Simulation summary

According to r2SCAN+rVV10, one B atom on free-standing single-layer 1H-WS2 with an opposite-face S divacancy of minimal separation (remark: bonds of the sheet break open; only between two bound sites, not for getting free; leaving the opening costs more) has a zero-point-energy correction to the through-sheet barrier measured from the adsorption minimum of -0.01 eV.
At the r2SCAN+rVV10 level, one Br atom on free-standing pristine monolayer 1H-WSe2 (remark: bonds of the sheet break open; new bonds form within the sheet; the atom probably desorbs more easily than it passes) shows a zero-point-energy correction to the through-sheet barrier measured from the adsorption minimum of 0.01 eV.
According to r2SCAN+rVV10, one S atom on free-standing monolayer 1H-MoS2 with two S vacancies, one in each face and as close as they can be (remark: bonds of the sheet break open; only between two bound sites, not for getting free; assumes that the spin changes freely; leaving the opening costs more; changing places with one of the sheet's atoms may be far easier) has a zero-point-energy correction to the through-sheet barrier measured from the adsorption minimum of 0.00 eV.
According to r2SCAN+rVV10, one Br atom on free-standing monolayer h-BN with a single B vacancy whose 3 rim atoms are replaced by O (remark: bonds of the sheet break open; the atom probably desorbs more easily than it passes) has a zero-point-energy correction to the through-sheet barrier measured from the adsorption minimum of 0.02 eV.